r2SCAN molecular dynamics run on HfO2, O recoil, monoclinic baddeleyite, a < b < c, β = 99°, PKA site CN = 4 (Hf), N = 192 atoms, T = 0 K, recoil angle ≈ 3° to [010] and 48° to a bonded neighbor's direction, O atom 2.7 Å ahead at impact parameter 0.4 Å, E_PKA = 24.8 eV, one MD run (remark: may be off, as a trajectory didn't conserve energy well) finished: E_pot(t = 2.6 fs) − E_pot(perfect crystal) = 1.44 eV, E_pot(t = 3.91 fs) − E_pot(perfect crystal) = 3.17 eV, E_pot(t = 5.92 fs) − E_pot(perfect crystal) = 6.76 eV, E_pot(t = 8.84 fs) − E_pot(perfect crystal) = 11.46 eV, E_pot(t = 12.27 fs) − E_pot(perfect crystal) = 13.23 eV, E_pot(t = 18.71 fs) − E_pot(perfect crystal) = 14.87 eV
r2SCAN+rVV10 run on wurtzite ZnO containing 16.7 at.% cadmium relative to total cations, zero stress, one Zn40Cd8O48 special quasirandom structure (SQS) finished: cell volume normalised by the number of cation sites = 24.66 Å³, axial ratio c/a = 1.603, ⟨u⟩ = 0.3813
r2SCAN-D4/SMD//B3LYP-D4 with no outer waters and a literature proton hydration energy run on formation of [Ge(C3H2O4)(OH)4]²⁻(aq) and H⁺(aq) from [Ge(C3H2O4)(OH)3(H2O)]⁻(aq), ligand, in any protonation state: malonate (remark: the same calculation in ωB97M-V/SMD missed its lab check; the method's mean absolute error on like measurements is 4.0 log units) finished: dissociation constant (pKa, 25 °C) = 5.7
a collision-limit estimate on CCSD(T)//PBE0-D3(BJ) run on gas-phase reaction Ge(CF3)Cl3 → GeCl3 + CF3 (remark: not checked against measurements) finished: log10 of the upper-bound first-order rate constant (s⁻¹) in the high-pressure limit at 200 °C = -12.5, log10 of the upper-bound first-order rate constant (s⁻¹) in the high-pressure limit at 300 °C = -6.9, log10 of the upper-bound first-order rate constant (s⁻¹) in the high-pressure limit at 400 °C = -3.0
RPBE//r2SCAN+rVV10 run on amorphous-state HfOF2, reaction Hf* + 4 F* + 4 CH4(g) → Hf vacancy + Hf(CH3)4(g) + 4 HF(g) at a top Hf atom (originally bonded to 6 F), simulation cell with a 1.39 nm² cross-section parallel to the surface (remark: r2SCAN+rVV10 missed its lab check on which materials etch; one site of one small amorphous model) finished: overall reaction energy per atom removed = 10.32 eV
B3LYP-D4/C-PCM run on the second intermediate in the aqueous cleavage of the Si-Si bond of SiH(OH)-SiH2 in the ring SiH(OH)(SiH2)3 (a cluster model of amorphous silicon) by HF, 3 further explicit waters, etchant at 1 mol/L, associative path; at this point: with the bond broken and a new group on the center finished: internuclear distance of the scissile Si–Si bond to the leaving group = 4.123 angstrom, interatomic distance between Si and F in the new bond = 1.649 angstrom, angle θ between the newly formed bond and the bond to the leaving group (LG) = 99 deg
r2SCAN-D4//ωB97X-D3(BJ) run on gaseous Ir(CO)2⁺, singlet, cation of: dicarbonyliridium (remark: a ground state's spin is unsure; the ion may have a lower form) finished: electronic energy of the triplet state with respect to the singlet state = 0.40 eV
ωB97X-D3(BJ) run on gaseous GaMe3(PH3)⁺, doublet, cation of: trimethyl(phosphine)gallium finished: Ga Hirshfeld charge = 0.48 e, lowest net Hirshfeld charge of an individual CH₃ ligand = -0.06 e, most positive sum of stockholder (Hirshfeld) atomic charges over one methyl ligand = 0.23 e, net Hirshfeld charge of the phosphine fragment = 0.41 e, spin population (Hirshfeld) of the gallium atom = 0.13, lowest integrated Hirshfeld spin density on a single CH3 ligand = 0.05